## Al(CH3)I2* → Al(CH3)I* + I* step on a θ-CuAl2(101) slab with mixed Al/Cu termination
RPBE//rev-vdW-DF2 results
remark: the saddle has no imaginary mode on a rigid slab; the saddle is mainly another motion than the bond's breaking
reaction barrier measured from the adsorbed reactant: 0.01 eV
TS energy vs. gas-phase reactant: -0.72 eV

## HfO2 [Pca21], Si on Hf's site next to a vacancy of O, charge -3, spin 1/2, on the O site with 3 Hf at a mean 2.10 Å, about C1 symmetry, nucleus: O with 3 Hf at 2.04 to 2.10 Å, 2.89 Å from the atom with the most spin
r²SCAN on HSE06 geometries results
remark: the electron may be partly the host's own; in a test radical the isotropic part was over 25% off the all-electron value
isotropic ¹⁷O HFCC: -9.75 MHz
¹⁷O anisotropic HFCC A_aniso (A∥ = A_iso + 2A_aniso): -3.78 MHz

## cyclo[CCHCH2CHCHCHCHCH]* + * → cyclo[CCCH2CHCHCHCHCH]* + H* over Rh(100)
harmonic transition-state theory on optB88-vdW//rev-vdW-DF2 results
remark: the same calculation in rev-vdW-DF2 missed its lab check on barriers
log10(k_1/s⁻¹), forward step, T = 200 °C: 8.6
log10(k_1/s⁻¹), forward step, T = 300 °C: 9.4
log10(k_1/s⁻¹), forward step, T = 400 °C: 10.0
log10 of the reverse rate constant in s⁻¹ at 300 °C, per site at unit coverages: 7.3

## a-InGaZnO4 (cooling rate 3 K/ps), O atom (bonded to 2 In, 1 Ga and 1 Zn at 1.97 to 2.12 Å), defect-free quenched configuration #6
LAK on r²SCAN geometries results
remark: such values missed their lab check; a learned potential made the glass
¹⁷O C_Q: -1.70 MHz